## C10H13NO2S [P-1, #2]
r²SCAN+rVV10 results
modulus of rigidity: 5.1 GPa
E-modulus: 13.2 GPa
Poisson's ratio ν: 0.29
density: 1.40 g/cm³
bulk modulus of elasticity: 10.1 GPa
universal elastic anisotropy index: 3.3